- HfTaS₂Se₂ (Cm), 2D slab, layer count 1: HSE06+D3(BJ) (remark: doubtful: it includes the strain energy of another functional's geometry) E_f -1.2 eV/atom
- TaVRh6 (P4/mmm): HSE12s near-Fermi-level density of states (DOS, window half-width ≈ 0.4 eV) 0.392 states/eV per atom
- HfGe₂Si₃N₈ (R3̄m): HSE06 theoretical max. energy gap near EF 2.404 eV, theoretical occupied-unoccupied gap 2.404 eV
- HfTi₂Te₄Se₂ (C2/c): HSE06+D3(BJ) (remark: doubtful: it includes the strain energy of another functional's geometry) energy relative to the composition-weighted average of HfTi₂Se₆ and HfTi₂Te₆ in their P3̄1c forms 11.34 meV per atom
- Hf₃Ge (P1), neutral Hf vacancy (V(Hf)) (next to 4 Ge), simulation box of 32 atoms: r²SCAN+SOC near-Fermi-level density of states (DOS, window half-width ≈ 0.4 eV) 0.840 states/eV per atom
- NiPtBi₂O₈ (P2/m), Sn at the Bi position (Sn(Bi)), 1 out of 4: TM near-Fermi-level density of states (DOS, window half-width ≈ 0.4 eV) 0.301 states/eV per atom, near-EF spin polarization 13.89 %, total spin magnetic moment of the cell 3.085 Bohr magnetons, largest local spin magnetic moment μ_spin 1.200 Bohr magnetons
- MoWO₆ (P1̄): r²SCAN+rVV10 (remark: doubtful) CBM effective mass 0.71 m_0
- TiCoGe2 (P4/nmm), neutral Ge vacancy (4-fold site), 32-atom cell: r2SCAN average outward displacement of the defect's nearest neighbors -0.142 angstrom, maximum host-atom displacement 0.147 angstrom
- Ba2LaRuO6 (R-3), neutral Ba vacancy, 30-atom cell: vdW-DF2 (remark: not the ground state; doubtful: the moment doesn't fit the electron count, so bands are partly filled on this k-mesh) total spin magnetic moment of the cell 5.439 Bohr magnetons, largest local spin magnetic moment μ_spin 1.837 Bohr magnetons
- PtNi₇Ge₅Si₃ (Pm), Fe at the Ni position (Fe(Ni)) (site 2 of 7), 1 out of 14: r2SCAN near-Fermi-level density of states (DOS, window half-width ≈ 0.4 eV) 0.302 states/eV per atom
- Co4PtNi (P6/mmm), (11-20) surface, 6.0 Å film: r2SCAN average nearest-neighbor distance 2.370 angstrom, slab thickness d between the centres of the outermost atoms 4.029 angstrom, minimum distance between any two atoms 2.308 angstrom
- K₂NaGaI₄ (P2/m), Se at the I position (Se(I)) (next to 2 Ga, 3 K and 1 Na), doped with 25% selenium: r2SCAN doped-site bond distance d_avg, averaged over the 6 nearest neighbours 3.194 angstrom, relative change in volume per atom -2.743 %